DFT results

| compound | space group | case | theory | κph ∥ a [W/(m K)] | lattice thermal conductivity along the b axis [W/(m K)] | LTC along the c-axis [W/(m K)] |
|---|---|---|---|---|---|---|
| CdAlAsSe | R3m | at 300 K | r2SCAN+rVV10 | 12 | 12 | 9.0 |
| Ba2Cu2O5 | Pna21, no. 33 | for T = 300 K | r²SCAN | 2.1 | 2.6 | 2.4 |